the F-43m GaAs host with antimony incorporated at 3.12% of the arsenic lattice positions (6.9×10²⁰ cm⁻³) (regular array of uncharged dopant atoms, r2SCAN-optimized cell of the undoped host, site point group -43m) was studied in r2SCAN (remark: not checked against measurements), where its average Sb nearest-neighbor distance equals 2.581 Å, its Sb offset from the regular lattice position equals 0.00 Å and its mean nearest-neighbour distance at the substitution site in the pristine host equals 2.454 Å.
the 2H polytype of MoS₂ (P63/mmc) with antimony replacing 6.25% of the sulfur (2.3×10²¹ dopant atoms per cm³) (layered bulk, q = 0 dopants in a periodic supercell, cell fixed at the host r2SCAN+rVV10 lattice, dopant site 3m) was studied in r2SCAN+rVV10 (remark: not checked against measurements), where its average Sb nearest-neighbor distance equals 2.755 Å, its Sb offset from the regular lattice position equals 0.39 Å, its M_tot per dopant equals 0.70 μB and its mean nearest-neighbour distance at the substitution site in the pristine host equals 2.405 Å.